First-principles data

Calculations on a freestanding sheet of Nb3WS4Se4 (+2% in-plane uniaxial strain perpendicular to the shortest lattice vector) with LDA yield a calculated band gap of 0.00 eV.
Calculations on α-quartz SiO2 (biaxially strained by +2% in the (11-20) plane) with LDA yield a calculated band gap of 6.06 eV. In the lab, unstrained SiO2 (quartz, P3121) shows a band gap of 9.0 eV (approximate).
Calculations on MgPb in Pmma (+3% biaxial strain in the (001) plane) with revPBE yield a calculated band gap of 0.00 eV.
Calculations on monoclinic In2GaAlP4 in Cm with PBE yield a calculated band gap of 1.10 eV. Measurements on Al0.25Ga0.25In0.5P (alloy, F-43m) find a band gap of 2.25 eV (disordered alloy, at direct-indirect crossover composition).